DFT results

TiAsSe in Immm, (001) surface, ending in Se over Ti by DFT-r2SCAN => surface energy 1.06 J m-2
TbCr4Al8 in I4/mmm, no. 139, (110)-oriented surface, terminated by a half-occupied layer of Cr over 2 Al by DFT-r2SCAN => outward displacement of the outermost Cr atoms relative to the slab centre -0.11 Å
MgZn2Se3 in Cc, no. 9, H_i center by DD-RSH-CAM => (1+/1-) thermodynamic transition level above the valence band edge 2.11 eV, (1+/1-) thermodynamic transition level below the conduction band edge 1.41 eV
hexagonal CdTe, Cd_i center by r2SCAN+rVV10 with HSE06 band edges (remark: further charges may be stable) => ZPL energy for electron capture by the +2 charge state 0.85 eV, lattice relaxation energy for electron capture by the +2 charge state 0.20 eV, mean phonon energy of the q → q − 1 electron-capture transition with q = +2 14 meV, lower limit of the Huang-Rhys parameter for electron capture at q = +2 13.9, classical ΔEb for nonradiative electron capture at charge +2 0.52 eV, emission peak energy for radiative electron capture in charge state +2 0.65 eV
α-Li3AlH6, (21-34)-oriented surface, terminated by Li2H3 over Li2Al2H6, from the bulk band edges by DFT-r2SCAN => CBM depth below vacuum 1.14 eV
ScNiC2 in P4/nmm, no. 129, (001)-oriented surface, terminated by ScC over C by DFT-r2SCAN => workfunction 3.53 eV
SrBiO2Br in Cmcm, O on Br's site by r2SCAN with HSE06 band edges => (0/1-) thermodynamic transition level above the valence band edge 1.88 eV, (0/1-) thermodynamic transition level below the conduction band edge 2.37 eV
FeSnF4 in P-1, no. 2, (100)-oriented surface, terminated by F over Fe, from the bulk band edges by r2SCAN+U => IP 5.34 eV
MoSeS in P-3m1, N on S's site, in the growth that favours it most by r2SCAN+rVV10 with HSE06 band edges => formation energy for EF in the middle of the band gap 1.22 eV
PaSbSe4 in C2/m by r2SCAN+rVV10 => calculated direct gap Eg,dir with spin-orbit coupling included 0.94 eV
NpPt in Cmcm, no. 63, (010)-oriented surface, terminated by Np over Pt by DFT-r2SCAN => outward displacement of the outermost Np atoms relative to the slab centre -0.04 Å
CsAlCl4 in Pnma, no. 62, (100)-oriented surface, terminated by Cl over Cs, from the bulk band edges by r2SCAN+rVV10 => IP 7.37 eV